{"formula": "C16H4I4N4", "sg": "P-1, no. 2", "xc": "rVV10", "min. optical phonon freq. at Γ (imag. as negative) [1/cm]": 41.17}